DFT results

Ga-site Mn (Mn_Ga) in gallium(III) phosphide was studied in r²SCAN, where its Bader charge of the Mn atom (defect charge 0) equals 1.00 e and its Bader charge of the Mn atom (defect charge -1) equals 0.99 e.
Ge on In's site next to Zn on In's site in bixbyite In2O3 (space group Ia-3) (charge +1, spin 1/2, on the In site with 6 O at a mean 2.18 Å and the In site with 6 O at a mean 2.19 Å, about C1 symmetry, nucleus: Zn with 5 O at 2.04 to 2.19 Å, part of the defect, 2.19 Å from the atom with the most spin) was studied in HSE (remark: a lower, rearranged state exists; the isotropic part lacks core polarization), where its isotropic ⁶⁷Zn hyperfine coupling a equals -41.4 MHz and its axial ⁶⁷Zn hyperfine coupling b (A∥ = a + 2b) equals -2.55 MHz.
The C interstitial (Cᵢ) in alpha-aluminium oxide (space group No. 167) (in its lowest form at each charge) was studied in DD-r2SCAN (remark: a doubtful state; not checked against measurements), where its transition level above valence band (-1/-2) equals 6.71 eV, its pressure coefficient of the transition level's height above the valence band (-1/-2) equals 17 meV/GPa and its pressure coefficient of the transition level's depth below the conduction band (-1/-2) equals 33 meV/GPa.
Within ωB97X-D3(BJ), the gas-phase reaction W(CH₃)₅Cl + HCl → W(CH₃)₄Cl₂ + CH₄ is found to have a reaction entropy at 298 K and 1 bar of -7.7 J/(mol K) and a zero-point contribution to the reaction enthalpy of 10.2 kJ/mol.
The Li-Zn pair (Li_Al–Zn_Al) in aluminum nitride (charge 0, spin 3/2, about Cs symmetry, nucleus: Li with 4 N at 1.96 to 2.13 Å, part of the defect, 2.13 Å from the atom with the most spin) was studied in HSE, where its isotropic ⁷Li hyperfine coupling a equals 1.10 MHz, its axial ⁷Li hyperfine coupling b (A∥ = a + 2b) equals -1.44 MHz, its quadrupole coupling eQVzz/h of ⁷Li equals 0.19 MHz, its net spin on the atom (in its Voronoi cell) equals 0.110 electrons and its net p spin on the atom (in its PAW sphere) equals 0.015 electrons.
The F-Y pair (F_O–Y_Hf) in monoclinic hafnium dioxide (space group No. 14) (charge -1, spin 1/2, on the O site with 3 Hf at a mean 2.08 Å, about C1 symmetry, nucleus: Hf with 6 O at 2.07 to 2.27 Å and 1 F at 2.16 Å, with the most spin) was studied in PBEsol on HSE06 geometries (remark: hardly checked against measurements for such a metal; the orbital term is left out, and may be large; the isotropic part lacks core polarization), where its isotropic ¹⁷⁷Hf hyperfine coupling a equals 6.69 MHz and its axial ¹⁷⁷Hf hyperfine coupling b (A∥ = a + 2b) equals 6.56 MHz.
An ordered monolayer of the phosphonic acid C7H9O3P (R-PO(OH)2 → RPO3H* + ½ H2, R = benzyl) on bare (100) surface of TiN (3.74 molecules per nm², 1 per cell) was studied in r2SCAN+rVV10 on rev-vdW-DF2 geometries (remark: this kind of calculation missed its lab check; such changes were mostly too negative), where its change in work function on coating equals 0.68 eV.
Ti(N(CH3)2)2Cl2 adsorbed on Si-terminated C54-TiSi2(111) precovered with 8.8 Si per nm² (1.82 nm² cell) was studied in rev-vdW-DF2 (remark: this method missed its lab check on clean surfaces; the search may have missed a lower arrangement of the layer; the clean surface's cell may differ in width; it binds differently on the clean surface), where its change in adsorption energy from the clean surface (positive if weaker) equals 0.88 eV.